First-principles data

Compound; Space group; Case; Theory; Result
Cd₂PbS₃ (100) surface; No. 44; thickness t = 6.3 Å; GGA-PBEsol; ionisation energy 5.15 eV
Ge₂SbGaTe₅; No. 156; neutral Sb-on-Te antisite defect (next to 3 Ga), 36-site supercell; r²SCAN; DOS near E_F (about ±0.4 eV) 0.212 states/eV per atom
HgCdMgTe₃ (010) surface; No. 44; thickness t = 4.6 Å; r²SCAN; "avg. NN distance r_NN 2.751 Å; slab thickness between the outermost nuclei 2.880 Å; smallest interatomic separation 2.733 Å"
ordered Ge₀.₈₇₅Si₀.₁₂₅; No. 156; -; TPSS; calculated energy separation between the highest filled and lowest empty states 0.000 eV